formula  symmetry  case  theory  remark  mh* (harmonic average over directions) [m0]
Ge2Sn3SiN8  Pm  -1.5% biaxial strain in the (100) plane  DFT-r2SCAN  doubtful  1.884